Simulation summary

* YInS2 (R-3m): DFT-PBEsol directional harmonic mean hole mass ⟨1/m_h*⟩⁻¹ 0.271 m_0, VRH shear modulus G 27.48 GPa, VRH Young's modulus 69.25 GPa, stiffness matrix element C11 85.94 GPa, stiffness matrix element C12 23.12 GPa
* K3H2F (P-3m1): DFT-PBEsol static dielectric constant 7.1
* K3Co2BiO6 (C2/m): SevenNet-l3i5 (machine-learned potential) (remark: not the ground state) bulk elastic modulus 81 GPa
* TaW2Mo5 (I4/mmm): DFT-HSE06 stiffness matrix element C33 518.9 GPa, stiffness matrix element C44 109.3 GPa, isotropic Poisson ratio (VRH) 0.300, isotropic aggregate V_P 5.848 km s⁻¹, transverse wave speed c_T in a polycrystalline solid 3.124 km s⁻¹, Debye temperature from elastic wave velocities 414.1 K